[PBEsol ΔSCF on r2SCAN+rVV10 geometries] bare θ-TaN(0001), ending in Ta, surface Ta atom (bonded to 3 N; level with the surface's top heavy atom; one of 12 alike) (remark: its lab check passed, but had no case like this): EB(Ta 4f7/2) − EB(substrate Ta 4f7/2) = -0.73 eV